crystal, symmetry, system, functional, remark, result
HfMoSi4, P4/mmm, "neutral Mo vacancy (V(Mo)), vs. pure elements, 24 atoms/cell", PET-OMat-S (machine-learned potential), -, formation energy 4.00 eV
CaRh2Ge2, I4/mmm, "Zr substituting for Ca (Zr(Ca)), 1-in-5 replacement", HSE, -, substitution energy 0.78 eV
Ti4Mo2Ge5, C2/c, -, r²SCAN, -, lattice constant a 9.444 Å; lattice constant b 16.82 Å; lattice constant c 5.189 Å
ZrPtS3Te, P3m1, "Fe substituting for Pt (Fe(Pt)), 1-in-4 replacement", CAM-B3LYP, "doubtful: the moment doesn't fit the electron count, so bands are partly filled on this k-mesh", calculated widest gap near the Fermi level 0.215 eV; calculated gap between filled and empty levels 0.000 eV; net spin moment of the cell 2.5 μB; largest spin moment on one atom 2.837 μB
Hf3ZrTiSe10, Cm, "2D sheet, number of layers: 1", LDA, -, ionization energy 5.58 eV
Rh2Pt7, P-31m, "Ni substituting for Pt (Ni(Pt)) (next to 6 Pt and 6 Rh), 1-in-21 replacement", TM, -, largest spin moment on one atom 0.001 μB
NaIBr2, P63/mmc, -, r²SCAN, -, mean electron effective mass 0.44 m_e
CoIn6, P4/mmm, "neutral Co vacancy, 28-atom cell", BEEF-vdW, -, density of states within about 0.4 eV of the Fermi level 0.579 states/eV per atom
LaPdCuSn2, P4/nmm, "(1 0 0) surface plane, 9.0 Å thin film", GGA-PBEsol, -, surface energy 1.10 J/m2
CrPS3Te, C2/m, "2D sheet, number of layers: 1", r²SCAN, -, electron affinity 5.06 eV
La2Rh3ZnSi4, P-4m2, "neutral Zn vacancy (V(Zn)), periodic cell with 40 atoms", r²SCAN, -, density of states within about 0.4 eV of the Fermi level 0.603 states/eV per atom
Ti6TaMoCu4, I4/mmm, -, vdW-DF3-opt2, -, density of states within about 0.4 eV of the Fermi level 1.243 states/eV per atom